Computed values

We ran DFT-HSE06 on hexagonal Nb4AuSiC2 (11-20) [P-6m2] (7.9 Å thick layer) (remark: doubtful: it includes the strain energy of another functional's geometry) and found that its surface energy σ is 2.5 J m⁻².

We ran DFT-PBEsol on a neutral Ti monovacancy (V_Ti) (site 1 of 3) in rhombohedral titanium gallium carbide Ti5Ga2C3 [R-3m] (40-atom supercell, referenced to the pure elements) and found that its E_form is 8.0 eV.

We ran DFT-r2SCAN on Ca2PtNi3 [R-3m] and found that its electronic DOS in a window of about ±0.4 eV centered on the Fermi energy is 0.728 states/eV per atom.

We ran r²SCAN+SOC on orthorhombic Ca-Nb-Ir-Zn compound CaNbIr2Zn [F222] and found that its electronic DOS in a window of about ±0.4 eV centered on the Fermi energy is 0.497 states/eV per atom.

When a Nb-on-Ti substitution (Nb_Ti) in trigonal titanium tantalum aluminum carbide TiTa5Al2C4 [P3m1] (1 out of 4) is calculated with DFT-PBEsol, the substitution energy is 0.5 eV.

When a Mn-on-Ni substitution (Mn_Ni) in monoclinic iron nickel selenide FeNiSe4 [C2/m] (1 out of 6) is calculated with PBEsol+DMFT, the largest local d moment surviving at long times in the paramagnet is 3.097 μ_B and the largest instantaneous d-shell moment m_inst is 3.345 μ_B.

We ran HISS on a Fe-on-Ti substitution (Fe_Ti) (14-fold site) in triclinic hafnium titanium nitride HfTi4N [P-1] (1 out of 24) and found that its net spin magnetisation per cell is 2.273 μ_B and its highest spin moment of any atom is 2.910 μ_B.

When a Mn-on-Ni substitution (Mn_Ni) in γ-Ni2SiO4 (1 out of 8) is calculated with DFT-r2SCAN, the net spin magnetisation per cell is 19 μ_B and the highest spin moment of any atom is 4.326 μ_B.

When a Fe-on-Mo substitution (Fe_Mo) in monoclinic Ta-Mo compound Ta2Mo [C2/m] (1 out of 12) is calculated with DFT-PBEsol, the substitution energy is 0.3 eV.

When a neutral Se-on-S antisite defect (Se_S) (next to 1 Ta and 2 W) in orthorhombic TaW3S4Se4 [Imm2] (simulation box of 24 atoms) is calculated with HSE06+D3(BJ), the electronic DOS in a window of about ±0.4 eV centered on the Fermi energy is 0.195 states/eV per atom.

We ran DFT-r2SCAN on a Zn-on-Al substitution (Zn_Al) (next to 6 Al, 2 Fe and 4 La) in orthorhombic La-Fe-Al compound LaFeAl4 [Pmma] (1 out of 16) and found that its substitution energy is 0.6 eV.

When a neutral Se monovacancy (V_Se) (site 2 of 9) in trigonal ordered PtSe1.8Te0.2 [P3m1] (simulation box of 60 atoms) is calculated with r²SCAN+D3(BJ), the electronic DOS in a window of about ±0.4 eV centered on the Fermi energy is 0.253 states/eV per atom.

When orthorhombic Co-Cu compound Co5Cu2 [Immm] is calculated with BEEF-vdW, the electronic DOS in a window of about ±0.2 eV centered on the Fermi energy is 1.092 states/eV per atom, the spin polarization around the Fermi energy is -72.09 % and the highest spin moment of any atom is 1.662 μ_B.

We ran N12 on orthorhombic Pd-Ag compound Pd4Ag (001) [Immm] (6.9 Å thick layer) and found that its electronic DOS in a window of about ±0.2 eV centered on the Fermi energy is 1.877 states/eV per atom.

We ran TM on pyrite-type RhO2 (111) (8.3 Å thick layer) (remark: doubtful: it includes the strain energy of another functional's geometry) and found that its surface energy σ is 1.7 J m⁻².

When a Cu substitutional (Cu_Cr) in bcc Cr (1 out of 32) is calculated with DFT (LDA) (remark: doubtful: it includes the strain energy of another functional's geometry), the substitution energy is 1.2 eV.